Computed values

Task: estimate the DD-RSH-CAM result for interstitial platinum in Na2PtSe2 (Cmc21) (remark: further charges may be stable).
Answer: (0/+1) level relative to the valence band maximum 0.66 eV and (0/+1) level's depth below the conduction band minimum 1.72 eV

Task: estimate the hybrid DFT (HSE06) result for N on Ga's site in La2GaN3 (C2/c).
Answer: (+2/+3) level relative to the valence band maximum 0.25 eV, (+2/+3) level's depth below the conduction band minimum 2.38 eV, (−2/0) level relative to the valence band maximum 1.40 eV and (−2/0) level's depth below the conduction band minimum 1.23 eV

Task: estimate the r2SCAN with HSE06 band edges result for interstitial Sr in Ba3Sr4O7 (Immm) (remark: further charges may be stable).
Answer: (0/+1) level relative to the valence band maximum 3.85 eV

Task: estimate the DD-RSH-CAM result for hydrogen at an interstitial site in LaMg3Bi3 (R-3).
Answer: (−1/0) level relative to the valence band maximum 0.01 eV and (−1/0) level's depth below the conduction band minimum 0.92 eV

Task: estimate the r2SCAN with HSE06 band edges result for an aluminum antisite on the nitrogen site in Al11O15N (P1).
Answer: (+3/+4) level relative to the valence band maximum 4.11 eV, (+1/+3) level's depth below the conduction band minimum 1.20 eV and (0/+1) level's depth below the conduction band minimum 1.02 eV

Q: What does hybrid DFT (HSE06) give for a fluorine substitutional on tellurium in Ga4GeSb2Te (I-42m)?
A: The (−1/+1) level relative to the valence band maximum is 0.61 eV and the (−1/+1) level's depth below the conduction band minimum is 0.30 eV.

Task: estimate the r2SCAN with HSE06 band edges result for F on S's site in RbCu2VS4 (Ama2) (site 4b at 0.25 0.3 0.51) (remark: further charges may be stable).
Answer: (−1/0) level relative to the valence band maximum 1.77 eV and (−1/0) level's depth below the conduction band minimum 0.38 eV

Q: What does hybrid DFT (HSE06) give for interstitial Au in amorphous LaAlO3 (mean over sites) (remark: this method failed its lab check; a learned potential made the glass)?
A: The (−1/+1) level relative to the valence band maximum is 3.06 eV and the (−1/+1) level's depth below the conduction band minimum is 2.21 eV.